First-principles data

crystal; system; theory; remark; result
Ir in place of one Co atom 3.8 Å below the Si-terminated CoSi2(111) surface; -; BEEF-vdW on rescaled rev-vdW-DF2 geometries; "the same calculation in rev-vdW-DF2 missed its lab check on pure metals; the thin clean slab is slightly more stable with its upper planes slid"; incorporation energy of Ir in place of Co with respect to crystalline Ir and ferromagnetic crystalline Co 0.11 eV
substitutional Mo on the Ta site in amorphous Ta50N32O18; site average; PBEsol on r²SCAN geometries; "not checked against measurements; a learned potential made the glass"; substitutional energy with respect to bulk molybdenum and bulk tantalum 0.70 eV
single O-for-Si substitution 4.9 Å under the mixed Ni–Si termination of NiSi(111); lattice constants ordered b < a < c, oxygen displaced from the site upon relaxation; r²SCAN+rVV10 on rescaled rev-vdW-DF2 geometries; "the same calculation in rev-vdW-DF2 missed its lab check on pure metals; a whole plane shifted sideways, so it may depend on the slab's size"; O_Si defect formation energy with chemical potentials from gas-phase H2O minus H2 for O and the elemental solid for Si 3.06 eV
H in place of one W atom in the top plane of the W(110) surface; H sits at the side of the vacancy, whose formation is included; BEEF-vdW on rescaled rev-vdW-DF2 geometries; "the same calculation in rev-vdW-DF2 missed its lab check on pure metals; metastable, as the impurity lies lower away from the site"; "substitution energy (H taken from gaseous ½ H2, W returned to solid W) 1.15 eV; segregation energy ΔE_seg referenced to a like site 4.4 Å beneath the surface (negative values favour this site) -2.14 eV"
substitutional Si on the Ta site in amorphous Ru37Ta37N26; site average; PBEsol on r²SCAN geometries; "not checked against measurements; a learned potential made the glass; only 2 sites gave a value"; substitutional energy with respect to bulk silicon and bulk tantalum 1.45 eV
substitutional Sb at the Al site 2.5 Å below the Al/Sc-terminated Al3Sc(111) surface; -; BEEF-vdW on rescaled rev-vdW-DF2 geometries; the same calculation in rev-vdW-DF2 missed its lab check on pure metals; "substitutional incorporation energy (Sb source: gaseous SbH3 minus 3/2 H2, Al sink: crystalline Al) -1.00 eV; segregation energy ΔE_seg referenced to a like site 4.9 Å beneath the surface (negative values favour this site) -0.27 eV"
B_Si in WSi2(112) (tetragonal phase, Si termination, depth 4.4 Å); -; BEEF-vdW on rescaled rev-vdW-DF2 geometries; the same calculation in rev-vdW-DF2 missed its lab check on pure metals; substitutional incorporation energy (B source: gaseous BH3 minus 3/2 H2, Si sink: crystalline Si) 0.79 eV
Mn substituting for one Ir atom 2.2 Å beneath the stepped Ir(211) surface; -; RPBE on rescaled rev-vdW-DF2 geometries; "the same calculation in rev-vdW-DF2 missed its lab check on pure metals; its moment differs between functionals, so its structure may too"; "substitution energy E_sub (references: gas-phase Mn atom, bulk solid Ir) -4.17 eV; segregation energy ΔE_seg referenced to a like site 4.6 Å beneath the surface (negative values favour this site) -0.32 eV"